Task: estimate the LDA result for the (010) surface of CaAuInGa in Cmc21 (5.3 Å film) (remark: doubtful: it includes the strain energy of another functional's geometry).
Answer: surface energy σ 1.0 J/m²

Q: What does PBEsol give for trigonal MgLaCu₂Ga₂ in P3̄m1, trigonal?
A: The V/N is 18 Å³/atom.

Task: estimate the r2SCAN result for monoclinic In₆P₅As in Pm, monoclinic.
Answer: theoretical maximum gap around the Fermi energy 0.825 eV and theoretical gap between the highest occupied and lowest unoccupied levels 0.825 eV

Q: What does PBEsol give for the (010) monoclinic Y₆Sb₅Se surface in C2/m, monoclinic (thickness t = 19.2 Å)?
A: The density of states within about 0.2 eV of the Fermi energy is 0.311 states/eV per atom.

Task: estimate the optB86b-vdW result for cadmium incorporated on the cobalt sublattice (CdCo) (14-fold site) in cubic Co₄N (tetracobalt nitride) in Pm3̄m, cubic (12.5% Cd-doped).
Answer: density of states within about 0.4 eV of the Fermi energy 1.168 states/eV per atom, spin polarisation in the vicinity of the Fermi level -48.27 %, total spin magnetic moment of the cell 6.475 Bohr magnetons and largest single-site spin moment (m_max) 1.712 Bohr magnetons

Task: estimate the rev-vdW-DF2 result for the (010) orthorhombic ZrPd₂Si₂ surface in Cmc2₁, orthorhombic (thickness t = 11.2 Å).
Answer: WF 4.5 eV

Q: What does PBEsol give for the (100) surface of Y4InSe3 in I4/mmm (8.7 Å film)?
A: The surface energy σ is 0.7 J/m².

Task: estimate the PBEsol result for orthorhombic Cs₂KLi₃Se₃O₁₂ in Imm2, orthorhombic.
Answer: E_form -1.5 eV/atom

Task: estimate the LDA result for tellurium incorporated on the selenium sublattice (TeSe) (6-fold site) in monoclinic Bi₈Se₃ in C2/m, monoclinic (on 1 of 9 sublattice sites) (remark: doubtful: it includes the strain energy of another functional's geometry).
Answer: substitution energy 0.4 eV

Q: What does HISS give for Ca2Mg3Ga in R-3m?
A: The density of states within about 0.4 eV of the Fermi energy is 0.476 states/eV per atom.

Q: What does AM05 give for cubic RhPS in P2₁3, cubic?
A: The theoretical energy band gap is 1.4 eV.

Q: What does HSEsol give for the (112̄0) trigonal HfZrNb₂N₄ surface in P3m1, trigonal (thickness t = 7.6 Å)?
A: The theoretical energy band gap is 0.0 eV.

Q: What does MEAM (force field) give for tetragonal Fe₈Pt in I4/mmm, tetragonal?
A: The G_H is 70.76 GPa, the polycrystalline Young's modulus (Hill) is 187.7 GPa, the stiffness matrix element C11 is 275.0 GPa, the stiffness matrix element C12 is 113.4 GPa, the stiffness matrix element C13 is 166.7 GPa and the stiffness matrix element C33 is 186.9 GPa.

Task: estimate the PBEsol result for tetragonal Rb₂TiCl₄Br₂ in I4/mmm, tetragonal (remark: doubtful).
Answer: hole effective mass m_h* harmonically averaged over directions 1.256 m_0

Task: estimate the HSE06 result for trigonal GaSiO₃ in P3̄1m, trigonal.
Answer: density 4.206 g cm⁻³, avg. NN distance r_NN 1.724 angstrom, unit cell dimension a 4.851 angstrom, unit cell dimension c 5.651 angstrom and mean bond length at the Si site for 3-fold coordination 1.661 angstrom

Task: estimate the PBEsol result for the (101̄0) hexagonal Ca₃PtAl₃Sn₂ surface in P6̄2m, hexagonal (thickness t = 6.3 Å).
Answer: WF 3.6 eV